DFT results

DFT-HSE06 predicts that cubic Rb$_{2}$KYF$_{6}$ has a theoretical band gap of 8.1 eV.
DFT-PBE gives Ti$_{2}$Sb (titanium antimonide) [Cmce, No. 64] a theoretical band gap of 0.0 eV.
DFT-HSE06 predicts that RuP$_{4}$H$_{4}$ [I222, No. 23] has a theoretical band gap of 2.6 eV.
DD-RSH-CAM with spin-orbit coupling predicts that CsSr$_{2}$Br$_{4}$Cl [I4/mcm, No. 140] has a theoretical band gap of 7.5 eV.
HSE06 with spin-orbit coupling gives TlBaO$_{2}$Br [C2/m, No. 12] a theoretical band gap of 2.8 eV.
DD-r2SCANH gives LiBePO$_{4}$ [R3, No. 146] a theoretical band gap of 10.8 eV.
DFT-PBE predicts that cubic antiperovskite Na$_{3}$OCl has a theoretical band gap of 2.1 eV.
DFT-r2SCAN gives Mg2RuZn [Fm-3m] a theoretical band gap of 0.0 eV.
DFT-HSE06 gives CsAu2Sb [P4/nmm] a theoretical band gap of 0.8 eV.
DFT-HSE06 gives Tl$_{3}$NbSe$_{4}$ (thallium niobium selenide) [I$\bar{4}$3m, No. 217] a theoretical band gap of 2.8 eV.
r2SCAN+rVV10 gives K$_{2}$ReN$_{3}$ (potassium rhenium nitride) [Cmcm, No. 63] a theoretical band gap of 0.8 eV.
DFT-r2SCAN predicts that NaVO(AsO$_{4}$) [P2$_{1}$/c, No. 14] has a theoretical band gap of 1.1 eV.
DFT-r2SCAN predicts that Na$_{2}$LiAlF$_{6}$ (sodium lithium aluminum fluoride) [R$\bar{3}$, No. 148] has a theoretical band gap of 8.3 eV.
DFT-r2SCAN gives the Pt-Au-In-Al compound PtAuIn$_{3}$Al [P4/nmm, No. 129] a theoretical band gap of 0.0 eV.
DFT-r2SCAN predicts that TlFe(SeO$_{4}$)$_{2}$ [P321, No. 150] has a theoretical band gap of 1.8 eV.
DFT-HSE06 gives Se$_{2}$Br [Cm, No. 8] a theoretical band gap of 2.4 eV.